Formula & Space group & Method & J_s [T] & Spin polarization at the Fermi level [%] \\
\hline
CrCu3Se4 & I-42m, No. 121 & r2SCAN meta-GGA & 0.072 & 73 \\